Calculated properties

| compound | symmetry | case | theory | remark | result |
|---|---|---|---|---|---|
| Ga3AuPd4Sr2 | P-4m2 | - | WC | - | mean density of states in a window of roughly ±0.4 eV centred on EF 0.453 states/eV per atom |
| CaAg4P2 | P42/mnm | (001) surface, 4.1 Å film | r²SCAN | - | calculated Eg 0.8 eV |
| Zn2CdSTe2 | C222 | - | r²SCAN | - | calculated widest band gap in the vicinity of the Fermi level 0.292 eV; calculated HOMO-LUMO gap 0.292 eV |
| Sc2BiS | R-3m | - | GGA-PBEsol | - | E_form -1.3 eV atom⁻¹ |
| Ti5NbSi6 | Immm | neutral niobium on the titanium site (NbTi) (site 1 of 3), simulation box of 24 atoms | GGA-PBEsol | - | mean density of states in a window of roughly ±0.4 eV centred on EF 0.582 states/eV per atom |
| NbK2FrO4 | I-42m | neutral francium interstitial (Fr_i), pure-element reservoirs, 32-atom supercell | GGA-PBEsol | - | formation energy 3.1 eV |
| In5YCa4 | P4/mmm | (110) surface plane, 8.0-Å-thick slab | HSE | doubtful: the cells may differ in a second way, such as a distortion that only some of them made, so their differences needn't come from the stated change | work function φ 3.6 eV |
| NbTa2Si3C6 | P3m1 | - | r2SCAN+SOC | - | mean density of states in a window of roughly ±0.4 eV centred on EF 0.196 states/eV per atom |